First-principles data

ZnSrO<sub>2</sub> (Pnma, No. 62), gap: HSE06, wavelength: 2000, pitch: 899, height: 1600; r2SCAN with the gap of HSE06, with independent particles; film's refractive index n at 2000 nm: 1.90; film's extinction coefficient k at 2000 nm: 0.00
Bi<sub>2</sub>Ba<sub>2</sub>O<sub>5</sub> (P2<sub>1</sub>/c, No. 14), gap: HSE06, wavelength: 2000, pitch: 900, height: 1000; r2SCAN+rVV10 with the gap of HSE06, with independent particles; film's refractive index n at 2000 nm: 2.21; film's extinction coefficient k at 2000 nm: 0.00